According to GGA-PBEsol, monoclinic Hg2Cd4TeSSe4 [No. 8] has a shear modulus (VRH average) of 14.90 GPa, a Young's modulus (Voigt–Reuss–Hill average) of 40.69 GPa, a frequency of the highest optical mode at Γ in the computed cell of 261.2 cm⁻¹, a HgCd2SSe2–HgCd2TeSe2 mixing energy (P3m1 endmembers as reference) of 0.875 meV per atom, a Hill-averaged Poisson ratio of 0.365 and a polycrystalline longitudinal sound velocity of 3.315 km/s. At the PET-OMAD-S (machine-learned potential) level, trigonal Pt9Cd2In [No. 164] shows a shear modulus (VRH average) of 56.93 GPa, a Young's modulus (Voigt–Reuss–Hill average) of 155.7 GPa, a frequency of the highest optical mode at Γ in the computed cell of 186.3 cm⁻¹, a Pt3In–Pt3Cd mixing energy (Pm-3m endmembers as reference) of 2.562 meV per atom, a Hill-averaged Poisson ratio of 0.368 and a polycrystalline longitudinal sound velocity of 3.849 km/s. At the GGA-PBEsol level, K3RbAu2P2 [Pm] shows a shear modulus (VRH average) of 10.50 GPa, a Young's modulus (Voigt–Reuss–Hill average) of 27.50 GPa, a frequency of the highest optical mode at Γ in the computed cell of 318.2 cm⁻¹, a Hill-averaged Poisson ratio of 0.309, a polycrystalline longitudinal sound velocity of 2.792 km/s and an isotropic aggregate VS of 1.468 km/s. At the PET-OMat-S (machine-learned potential) level, tetragonal Nb2Co5Rh [No. 139] shows a shear modulus (VRH average) of 117.5 GPa, a Young's modulus (Voigt–Reuss–Hill average) of 296.6 GPa, a frequency of the highest optical mode at Γ in the computed cell of 267.9 cm⁻¹, a NbRh3–NbCo3 mixing energy (Pm-3m endmembers as reference) of 18.96 meV per atom, a Hill-averaged Poisson ratio of 0.262 and a polycrystalline longitudinal sound velocity of 6.169 km/s. At the PET-OMat-S (machine-learned potential) level, cubic Ti2WNi [No. 225] shows a shear modulus (VRH average) of 68.89 GPa, a Young's modulus (Voigt–Reuss–Hill average) of 181.9 GPa, an elastic modulus C11 of 270.6 GPa, an elastic modulus C12 of 117.5 GPa, an elastic modulus C44 of 64.21 GPa and a Hill-averaged Poisson ratio of 0.320. At the GGA-PBEsol level, Ca2AuN [R-3m] shows a shear modulus (VRH average) of 32.03 GPa, a Young's modulus (Voigt–Reuss–Hill average) of 81.89 GPa, an elastic modulus C11 of 106.5 GPa, an elastic modulus C12 of 36.30 GPa and an elastic modulus C13 of 39.63 GPa. According to MACE-MPA-0 (machine-learned potential), SrPd2Sn2 [C2/m] has a shear modulus (VRH average) of 16.46 GPa, a Young's modulus (Voigt–Reuss–Hill average) of 44.88 GPa, a Hill-averaged Poisson ratio of 0.363, a polycrystalline longitudinal sound velocity of 3.259 km/s, an isotropic aggregate VS of 1.510 km/s and an elastic-constant Debye temperature TD of 173.8 K. According to rigid-ion Morse (force field), orthorhombic Sn3SiO8 [No. 71] has a shear modulus (VRH average) of 114.6 GPa, a Young's modulus (Voigt–Reuss–Hill average) of 294.0 GPa, a Hill-averaged Poisson ratio of 0.283, a polycrystalline longitudinal sound velocity of 7.688 km/s, an isotropic aggregate VS of 4.227 km/s and an elastic-constant Debye temperature TD of 629.7 K. At the GGA-PBEsol level, hexagonal Sc2Ni2GeSi [No. 187] shows a shear modulus (VRH average) of 75.96 GPa, a Young's modulus (Voigt–Reuss–Hill average) of 191.2 GPa, an elastic modulus C11 of 282.8 GPa, an elastic modulus C12 of 114.1 GPa, an elastic modulus C13 of 79.85 GPa and an elastic modulus C33 of 148.6 GPa. According to Stillinger-Weber (force field), monoclinic CdHg3SSeTe2 [No. 8] has a shear modulus (VRH average) of 18.45 GPa, a Young's modulus (Voigt–Reuss–Hill average) of 49.13 GPa, a frequency of the highest optical mode at Γ in the computed cell of 327.1 cm⁻¹, a Cd4SSeTe2–Hg4SSeTe2 mixing energy (P-42m endmembers as reference) of -0.551 meV per atom, a Hill-averaged Poisson ratio of 0.332 and a polycrystalline longitudinal sound velocity of 3.127 km/s. At the PET-OMat-S (machine-learned potential) level, orthorhombic Ta3W2Mo [No. 65] shows a shear modulus (VRH average) of 76.45 GPa, a Young's modulus (Voigt–Reuss–Hill average) of 206.7 GPa, a frequency of the highest optical mode at Γ in the computed cell of 216.9 cm⁻¹, a W5Mo–Ta5Mo mixing energy (Cmmm endmembers as reference) of -102.2 meV per atom, a Hill-averaged Poisson ratio of 0.352 and a polycrystalline longitudinal sound velocity of 4.518 km/s. At the SevenNet-0+D3(BJ) (machine-learned potential) level, trigonal KCdSbCl6 [No. 149] shows a shear modulus (VRH average) of 4.53 GPa, a Young's modulus (Voigt–Reuss–Hill average) of 12.60 GPa, an elastic modulus C11 of 30.87 GPa, an elastic modulus C12 of 22.70 GPa, an elastic modulus C13 of 14.18 GPa and an elastic modulus C33 of 19.13 GPa. According to PET-OMat-S (machine-learned potential), orthorhombic Fe3CoNi2 [No. 47] has a shear modulus (VRH average) of 62.71 GPa, a Young's modulus (Voigt–Reuss–Hill average) of 166.1 GPa, a Hill-averaged Poisson ratio of 0.324, a polycrystalline longitudinal sound velocity of 5.331 km/s, an isotropic aggregate VS of 2.719 km/s and an elastic-constant Debye temperature TD of 405.2 K. At the PET-MAD-S 1.6 (machine-learned potential) level, cubic Sr3PBr3 [No. 221] shows a shear modulus (VRH average) of 20.28 GPa, a Young's modulus (Voigt–Reuss–Hill average) of 50.35 GPa, an elastic modulus C11 of 80.97 GPa, an elastic modulus C12 of 8.21 GPa, an elastic modulus C44 of 13.42 GPa and a Hill-averaged Poisson ratio of 0.241. According to PET-MAD-S 1.6 (machine-learned potential), tetragonal Sr2OPo [No. 129] has a shear modulus (VRH average) of 21.61 GPa, a Young's modulus (Voigt–Reuss–Hill average) of 56.29 GPa, an elastic modulus C11 of 80.53 GPa, an elastic modulus C12 of 57.44 GPa, an elastic modulus C13 of 18.11 GPa and an elastic modulus C33 of 84.47 GPa. According to GGA-PBEsol, AgPtPd2 [P4/mmm] has a shear modulus (VRH average) of 63.14 GPa, a Young's modulus (Voigt–Reuss–Hill average) of 171.4 GPa, an elastic modulus C11 of 256.1 GPa, an elastic modulus C12 of 154.4 GPa, an elastic modulus C13 of 183.4 GPa and an elastic modulus C33 of 245.0 GPa.